First-principles data

DFT-r2SCAN gives the (010) facet of BaGd₂NiO₅ in Immm (remark: with the H2O split) an energy of adsorption of H₂O at a metal or metalloid ion site of -1.63 eV and a ΔΔE_ads(CO − H₂O) at a metal/metalloid ion site of 1.32 eV.
DFT-r2SCAN gives the (213̄1) facet of Sc₃GaO₆ in R3̄ (remark: with the H2O split) an energy of adsorption of H₂O at a metal or metalloid ion site of -2.87 eV and a ΔΔE_ads(CO − H₂O) at a metal/metalloid ion site of 2.32 eV.
DFT-r2SCAN gives the (201) facet of brannerite-type zinc metavanadate in C2/m an energy of adsorption of H₂O at a metal or metalloid ion site of -1.10 eV, an energy of adsorption of CO at a metal or metalloid ion site of -0.38 eV and a ΔΔE_ads(CO − H₂O) at a metal/metalloid ion site of 0.72 eV.
r2SCAN+U predicts that the (130) facet of Sr₂Mn₂O₅ in Pbam (remark: with the H2O split) has an energy of adsorption of H₂O at a metal or metalloid ion site of -1.50 eV and a ΔΔE_ads(CO − H₂O) at a metal/metalloid ion site of 1.22 eV.
DFT-r2SCAN gives the (2-1-12) surface of YTiSbO6 in P312 an energy of adsorption of H₂O at a metal or metalloid ion site of -1.34 eV, an energy of adsorption of NH₃ at a metal or metalloid ion site of -1.55 eV and a ΔΔE_ads(H₂O − NH₃) at a metal/metalloid ion site of 0.21 eV.
r2SCAN+U gives the (010) facet of TiV₃O₉ in Cc an energy of adsorption of H₂O at a metal or metalloid ion site of -1.18 eV, an energy of adsorption of CO at a metal or metalloid ion site of -0.76 eV and a ΔΔE_ads(CO − H₂O) at a metal/metalloid ion site of 0.42 eV.
r2SCAN+U with 0 eV on Ti gives the (110) facet of ferropseudobrookite (iron dititanate) (on: cation, u: Ti 0) (remark: with the H2O split) an energy of adsorption of H₂O at a metal or metalloid ion site of -0.99 eV and a ΔΔE_ads(H₂O − NH₃) at a metal/metalloid ion site of 0.07 eV.
r2SCAN+U gives the (112) surface of Al2V4O9 in C2/c an energy of adsorption of H₂O at a metal or metalloid ion site of -1.25 eV, an energy of adsorption of NH₃ at a metal or metalloid ion site of -1.40 eV and a ΔΔE_ads(H₂O − NH₃) at a metal/metalloid ion site of 0.15 eV.
DFT-r2SCAN gives the (110) surface of CaZrGeO5 in P-1 (remark: with the H2O split) an energy of adsorption of H₂O at a metal or metalloid ion site of -1.47 eV and a ΔΔE_ads(H₂O − NH₃) at a metal/metalloid ion site of -0.29 eV.
r2SCAN+U predicts that the (421̄) facet of Gd₂MoO₆ in C2/c has an energy of adsorption of H₂O at a metal or metalloid ion site of -1.41 eV, an energy of adsorption of CO at a metal or metalloid ion site of -0.47 eV and a ΔΔE_ads(CO − H₂O) at a metal/metalloid ion site of 0.94 eV.
DFT-r2SCAN predicts that the (001) surface of K2SrTa2O7 in I4/mmm has an energy of adsorption of H₂O at a metal or metalloid ion site of -0.70 eV, an energy of adsorption of NH₃ at a metal or metalloid ion site of -0.35 eV and a ΔΔE_ads(H₂O − NH₃) at a metal/metalloid ion site of -0.35 eV.
r2SCAN+U predicts that the (0001) facet of barium manganate(V) (Ba₃Mn₂O₈) in R3̄m has an energy of adsorption of H₂O at a metal or metalloid ion site of -0.86 eV, an energy of adsorption of NH₃ at a metal or metalloid ion site of -0.57 eV and a ΔΔE_ads(H₂O − NH₃) at a metal/metalloid ion site of -0.29 eV.